Formula, Space group, Case, Functional, Result
AlIrNiSi, #4, ISPIN = 1, r2SCAN meta-GGA, mass density 10.02 g/cm3; atomisation energy per atom 5.74 eV/atom; density of states at the Fermi level 0.10 per eV per atom
CuSi₄P₃, #25, -, r2SCAN meta-GGA, mass density 3.03 g/cm3; energy relative to the most stable decomposition products 18 meV/atom; atomisation energy per atom 4.28 eV/atom; density of states at the Fermi level 0.06 per eV per atom
Ni₃Lu₂P₄, #115, -, r2SCAN meta-GGA, mass density 8.25 g/cm3; energy relative to the most stable decomposition products 14 meV/atom; atomisation energy per atom 5.09 eV/atom; density of states at the Fermi level 0.29 per eV per atom
NbV(BO3)2, P-1, -, r2SCAN+U, mass density 4.40 g/cm3; energy relative to the most stable decomposition products 51 meV/atom